Simulation summary

[HSE06] tetragonal GaV2O4 (I41/amd, no. 141): sizes of the largest moments within atomic spheres (V) = 1.83 μB
[r²SCAN+rVV10] monoclinic C7H6AuCl3N2 (Cc, no. 9): formation energy = -0.13 eV per atom